First-principles data

harmonic transition-state theory on rev-vdW-DF2 predicts that *SiH3I → *SiH2I + *H on the Co/Si-terminated CoSi2(110) facet (remark: this method missed its lab check on barriers; it probably has a faster way to split) has a log₁₀ of the forward rate constant k_f (s⁻¹) at 200 °C of 12.6, a log₁₀ of the forward rate constant k_f (s⁻¹) at 300 °C of 12.8, a log₁₀ of the forward rate constant k_f (s⁻¹) at 400 °C of 12.8, a log10 of the reverse rate constant in s⁻¹ at 300 °C, per site at unit coverages of 11.6 and a log10 γ at 300 °C, γ = reaction probability per gas-surface collision of 0.0.

binary-encounter-Bethe (BEB) theory on G0W0 levels//ωB97X-D3(BJ) gives gaseous MoCl3I (name: trichloroiodomolybdenum) (remark: not checked against measurements) a Maxwellian electron-impact ionization rate coefficient at T_e = 2 eV of 6.3e-16 m³/s, a Maxwellian electron-impact ionization rate coefficient at T_e = 3 eV of 5.1e-15 m³/s, a Maxwellian electron-impact ionization rate coefficient at T_e = 5 eV of 3.2e-14 m³/s and a Maxwellian electron-impact ionization rate coefficient at T_e = 10 eV of 1.6e-13 m³/s.

B3LYP-D4/C-PCM gives the second transition state in the aqueous cleavage of the Si-N bond of SiF2-NH in the ring SiF2NH(SiH2NH)2 (a cluster model of silicon nitride) by water (helped by H3PO4) (3 further explicit waters, etchant at 1 mol/L, associative path; at this point: H transfer) a length of the Si–N bond to the leaving group of 1.732 angstrom and an absolute value of the imaginary frequency of 898 cm-1.

transition-state theory on RPBE//r²SCAN+rVV10 predicts that the reaction BH2* → BH* + H* (decomposition of an adsorbed fragment; the group's H moves to a surface Si atom that is three or more bonds from its site, and its B atom bonds to a surface Si atom that is two bonds from its site) at two neighbouring rebonded atoms at a step's foot (Si-BH2 and Si-H) on 2×1-reconstructed Si(001) with rebonded SB steps and no spectator adsorbates (in-plane supercell area 4.73 nm²) (remark: r2SCAN+rVV10 missed its lab check on barriers; a bare dimer is flat rather than buckled in some state; a spin crossing wasn't calculated; its electronic state is in doubt; the steps were kept buckled, though a level form with spins is lower in some methods; the surface rearranged as it relaxed) has a log k (base 10, s⁻¹), 400 °C of -3.0, a log k (base 10, s⁻¹), 600 °C of 0.8, a log k (base 10, s⁻¹), 800 °C of 3.2 and a log k (base 10, s⁻¹), 1000 °C of 4.8.